MgCoO2 (P4/m, #83)
functional: r2SCAN+U
formation enthalpy: -2.1 eV/atom